DFT results

Ir3P2 [P-4m2]
functional: r²SCAN
net magnetization: 0.00 Bohr magnetons per atom

Ce2N2Te [C2/m]
functional: r²SCAN+rVV10
net magnetization: 0.00 Bohr magnetons per atom

Rb2PtAs2 [Cmcm]
functional: r²SCAN
net magnetization: 0.00 Bohr magnetons per atom

SiO(SO4) [C2/c]
functional: r²SCAN
net magnetization: 0.00 Bohr magnetons per atom

NaMgScBr6 [C2]
functional: r²SCAN+rVV10
net magnetization: 0.00 Bohr magnetons per atom

bixbyite In2O3 [Ia-3]
functional: r²SCAN
net magnetization: 0.00 Bohr magnetons per atom

Li3Mg2SbTe2 [P63mc]
functional: r²SCAN
net magnetization: 0.00 Bohr magnetons per atom

NaBa2VO5 [P2_1/m]
functional: r²SCAN
net magnetization: 0.00 Bohr magnetons per atom

full-Heusler Ni2TiSn
functional: r²SCAN
net magnetization: 0.00 Bohr magnetons per atom

Ca2SnSe3 [Imm2]
functional: r²SCAN
net magnetization: 0.00 Bohr magnetons per atom

layered LiVO2 [R-3m]
functional: r²SCAN+U
net magnetization: 0.00 Bohr magnetons per atom

α-GeTe [R3m]
functional: r²SCAN+D4
net magnetization: 0.00 Bohr magnetons per atom